DFT results

When a supported W3 cluster on SiO2(101) in the α-cristobalite phase (NH2 density 4.9 nm⁻²) (lowest-energy isomer identified, without surface reaction) is calculated with r2SCAN+rVV10 (remark: this method missed its lab check; may include a change of the surface itself; rests on an intact structure that is metastable against reacting with the surface; the surface is metastable, as it has a lower form), the energy gain per atom on clustering of isolated adatoms (positive if clustering is favorable) is 2.64 eV and the ΔE for detaching one adatom to infinite separation on the surface is 4.09 eV. When the reaction GaHI(g) + e⁻ → GaH⁺(g) + I(g) + 2e⁻ is calculated with B2GP-PLYP-D3(BJ)//ωB97X-D3(BJ) (remark: not checked against measurements), the minimum energy thermochemically required for the reaction at 0 K is 10.14 eV. We ran rev-vdW-DF2 on the elementary step SiHOH* + * → SiOH* + H* on Ru(0001) (remark: not checked against measurements; a bond is so stretched that an adsorbate may be little more than its pieces) and found that its reaction energy with each species adsorbed separately is -0.17 eV. When gaseous GeH2(NHtBu) (name: (tert-butylamido)dihydridogermanium) is calculated with ωB97M-V//ωB97X-D3(BJ) (remark: not checked against measurements), the adiabatic electron affinity E_ea is 1.52 eV. When the bond-breaking step Si2H6* → SiH3SiH2* + H* on fluorine-precovered molybdenum (110), 7.1 F nm⁻² (supercell area of 1.12 nm²) is calculated with harmonic transition-state theory on optB88-vdW//rev-vdW-DF2 (remark: the same calculation in rev-vdW-DF2 missed its lab check on clean surfaces' barriers; the barrier may be far too high, as the path may not begin at the reactant's lowest pose; the layer rearranges into a higher form than its reference, and a lower one may exist), the log10 of the reactive sticking probability at 300 °C, assuming no blocking by the layer is 0.0. When the SiCl3CHSiCl3 + H channel of gas-phase CH2(SiCl3)2 dissociation (parent molecule: bis(trichlorosilyl)methane) is calculated with ωB97M-V//ωB97X-D3(BJ) (remark: not checked against measurements), the bond dissociation energy at 0 K is 4.29 eV. We ran HSE06 on r2SCAN geometries on the 24 Zn atoms in amorphous InGaZnO4 (cooled at 270 K/ps) (defect-free, quenched sample 4) (remark: such values missed their lab check; a learned potential made the glass) and found that its average magnitude of the ⁶⁷Zn quadrupole coupling constant C_Q over all Zn atoms is 25.3 MHz, its average absolute nuclear quadrupole coupling constant (C_Q) of ⁶⁷Zn for the 17 sites with 4-fold oxygen coordination is 25.0 MHz and its average absolute nuclear quadrupole coupling constant (C_Q) of ⁶⁷Zn for the 5 sites with 5-fold oxygen coordination is 24.1 MHz. We ran LDA + Landauer transport on the [1-210] symmetric tilt grain boundary with boundary plane (20-23) in hcp Ti (remark: the same calculation in r2SCAN missed its lab check; its magnetic state is unsure) and found that its spin-up channel area-specific resistance is 3.45 fΩ m² and its specific resistance, ↓ spin channel only is 3.45 fΩ m². When an isolated pair of neutral Sr and Ru atoms (lowest electronic state found, relative to the separate atoms) is calculated with scalar-relativistic CCSD(T) (remark: not checked against measurements), the pair interaction energy at an interatomic distance of 1 Å is 187.8 eV, the pair interaction energy at an interatomic distance of 1.1 Å is 115.2 eV, the pair interaction energy at an interatomic distance of 1.2 Å is 71.14 eV, the pair interaction energy at an interatomic distance of 1.3 Å is 43.74 eV, the pair interaction energy at an interatomic distance of 1.4 Å is 26.42 eV and the pair interaction energy at an interatomic distance of 1.5 Å is 15.45 eV. We ran HSE06 on r2SCAN geometries on an added Ge atom in a-SiO2 (mean over the most stable site of each cell) (remark: not checked against measurements; a learned potential made the glass; charge or spin leaves the guest in some cells; an electronic state is unsure; this method may prefer other sites; inside a band) and found that its (3+/2+) defect level above the top of the valence band is -0.80 eV. When polar orthorhombic Hf0.5Zr0.5O2 (space group 29) with cation-site Dy at 6.25% and compensating O vacancies on 1.56% of the O sublattice (stress-free, one SQS (Hf15Zr15Dy2O63), homogeneous switching, polar layers become spacers and spacers become polar) is calculated with DFT (PBEsol) (remark: not checked against measurements), the energy barrier to polarisation reversal, ΔE_b is 46.1 meV per formula unit, the total energy change on polarization reversal with the dopant configuration frozen is 17.0 meV per formula unit and the P_s along c (ΔP/2) is 49.0 μC/cm². We ran HSE06 on r2SCAN geometries on a Ga atom (with a share of the trapped electrons; neighbours O at 1.88, 1.90 and 1.98 Å; nearest metal Ga at 2.57 Å; 1.41 Å from the defect) at an O vacancy (charge 0; the missing O was bonded to 3 Ga; nearest metals Ga at 1.4 Å, Ga at 1.7 Å, Ga at 1.9 Å, Zn at 3.5 Å and Zn at 3.5 Å) in In-Ga-Zn oxide (amorphous, 1:3:2 metal atomic ratio) (remark: such values missed their lab check; a learned potential made the glass) and found that its NQCC C_Q for Ga-71 is 24.2 MHz and its electric-field-gradient (EFG) asymmetry η is 0.46. We ran r2SCAN on HSE06 geometries on a defect pair of the N interstitial and an As substitutional on Si (N_i–As_Si) in 4H-SiC (4H polytype, charge +1, spin 1/2, on the quasi-cubic site of Si, about C1 symmetry, nucleus: As with 4 C at 1.84 to 1.92 Å, part of the defect, 1.84 Å from the atom with the most spin) (remark: the isotropic part lacks core polarization; in a test radical the isotropic part was over 25% off the all-electron value) and found that its A_iso(⁷⁵As) is -69.2 MHz and its ⁷⁵As dipolar hyperfine coupling A_dip (A∥ = A_iso + 2A_dip) is -6.28 MHz. When Co(iPr-amd)2 adsorbed on Co(0001) (iPr-amd: N,N'-diisopropylacetamidinate) is calculated with rev-vdW-DF2 (remark: this method missed its lab check on binding energies), the adsorption Gibbs free energy ΔG_ads(T, p) at T = 200 °C and p = 10 Pa, harmonic approximation is -1.35 eV, the adsorption Gibbs free energy ΔG_ads(T, p) at T = 300 °C and p = 10 Pa, harmonic approximation is -0.99 eV and the adsorption Gibbs free energy ΔG_ads(T, p) at T = 400 °C and p = 10 Pa, harmonic approximation is -0.64 eV. We ran scalar-relativistic r2SCAN on the B + Ni system (two neutral atoms in free space) (for the lowest state found, signed by the polarity of the nickel end) and found that its dipole at 0.1 Å internuclear separation is -0.10 D, its dipole at 0.125 Å internuclear separation is 0.06 D, its dipole at 0.15 Å internuclear separation is 0.24 D, its dipole at 0.2 Å internuclear separation is 0.40 D, its dipole at 0.25 Å internuclear separation is 0.25 D and its dipole at 0.3 Å internuclear separation is -0.02 D. We ran optB88-vdW//rev-vdW-DF2 on RhCl(CO) dissociation into RhCl and CO on the Si-terminated (011) surface of MnP-type RhSi (lattice axes b < a < c) (remark: this method puts whole depositions too far uphill) and found that its reaction energy with each species adsorbed separately is 0.59 eV. We ran optB88-vdW//rev-vdW-DF2 on CH3NC(CH3)(O)NCH3_ads → Me-amd_ads + O_ads on the (111) face of Ni (Me-amd: N,N'-dimethylacetamidinate) (remark: the same calculation in rev-vdW-DF2 missed its lab check) and found that its activation energy from the adsorbed reactant is 0.36 eV. When F interstitial at the asymmetric Σ75 (3 -4 0)/(2 -11 10) grain boundary in fcc Cu (misorientation 52.2°) (stability rank 57 (of 62 sites, from the most stable down) by ML interatomic potential, 1.04 solute atoms per nm² of area) is calculated with PBEsol + Landauer transport (remark: the same calculation in r2SCAN missed its lab check on pure metals' clean boundaries; it moved off that site as it relaxed), the change in specific resistance relative to the clean grain boundary is 0.057 fΩ m², the resistance–area product (RA) is 0.252 fΩ m², the electron reflection coefficient R (mean) is 22.7 % and the area-normalized Landauer conductance is 0.9032 ×10¹⁵ S/m². When Zr-N scission by HF2⁻ at an oxidized Zr nitride surface (aqueous, cluster model Zr(OH)3-NHZr(OH)3) (with 3 extra explicit water molecules and 1 M etchant, route where the new group first attaches to the metal) is calculated with r2SCAN-D4/SMD//B3LYP-D4 (remark: this method missed its lab check; no saddle was found, so a constrained structure stands in for it; includes the metal's uptake of water; the metal may hold too few waters; forms with a further bridge, which can be much lower, were left out), the G_rel of the 3rd TS (Zr-N bond-breaking step, T = 25 °C, zero at isolated reactants) is -142.6 kJ mol⁻¹. We ran r2SCAN + T-matrix and Boltzmann transport on Mo on Zn's site in wurtzite ZnO in P63mc (charge +4, no free-carrier scattering, averaged over directions) (remark: this method missed its lab check on dopants that give free carriers; the defect's scattering is probably a little low; the change in the bonds probably reaches beyond the atoms calculated; rough, as a distortion around the defect is nearly unstable) and found that its lattice heat conductivity for 1 × 10¹⁷ defects per cubic centimetre at 300 K is 47.8 W/m·K, its κ_ph (T = 300 K, n_def = 1 × 10¹⁸ cm⁻³) is 45.6 W/m·K, its κ_lat(300 K) at a defect concentration of 1×10¹⁹ cm⁻³ is 35.5 W/m·K, its lattice thermal conductivity at 300 K for a defect concentration of 1 × 10²⁰ cm⁻³ is 17.5 W/m·K and its κ_L at 300 K with 1 × 10²¹ defects/cm³ is 5.75 W/m·K. We ran HSE06 on r2SCAN geometries on an O atom (bonded to 1 Ga and 2 Zn; 3.27 Å from the defect) at interstitial H (charge +1; as a hydroxyl; nearest metals Ga at 2.4 Å, Ga at 2.6 Å, In at 2.8 Å, Zn at 3.1 Å and In at 3.3 Å) in amorphous In-Ga-Zn oxide (In:Ga:Zn = 1:1:2) (remark: such values missed their lab check; a learned potential made the glass) and found that its NQCC C_Q for ¹⁷O is 5.10 MHz. When polar orthorhombic (Pca21) HfO2 with Ba on 3.12% of the cation sites and compensating vacancies on 1.56% of the O sites ((001) film at +3% biaxial strain, one quasi-random Hf31BaO63 cell, single domain, axis 1 the long one and 3 along the polarization as counted from fluorite) is calculated with r2SCAN+rVV10 (remark: not checked against measurements), the e33 is -3.12 C m⁻², the e31 is -5.51 C m⁻², the e32 is -3.01 C m⁻², the e15 is -0.94 C m⁻² and the e24 is 0.05 C m⁻². When an O atom (neighbours Ga at 1.88 Å (which has 3 O), Ga at 1.92 Å (5 O), Zn at 1.99 Å (4 O); 1.79 Å from the defect) at an O vacancy holding one H (charge -1; as H on metal; the missing O was bonded to 2 Ga and 2 Zn; nearest metals Ga at 1.3 Å, Zn at 1.8 Å, Zn at 2.1 Å, Zn at 3.2 Å and Zn at 3.4 Å) in a-GaZnO (Ga:Zn = 1:1) is calculated with HSE06 ΔSCF on r2SCAN geometries (remark: not checked against measurements; a learned potential made the glass; metals trap two of the electrons, and in HSE06 such forms are almost never as stable as charge +1; without the cell's charged background, about 0.2 eV higher per unit of positive charge), the E_B(O 1s) − ⟨E_B(O 1s, defect-free film)⟩ is -1.22 eV. When a freestanding HfO2 membrane with (100) faces and 8 cation layers, derived from the tetragonal P42/nmc polymorph (planes indexed using lattice constants 3.6, 3.6, 5.2 Å, after adsorption of 1 HCl on each face of the 37 Å² cell) is calculated with r2SCAN+rVV10 (remark: not checked against measurements), the specific surface energy (mean of both faces, relative to the crystal and free HCl at 0 K) is 0.7 J m-2, the energy with respect to the bulk monoclinic (P21/c) phase and isolated HCl at 0 K is 342.1 meV per cation and the E_rel of the parent crystal (reference: bulk monoclinic P21/c) is 127.8 meV per cation.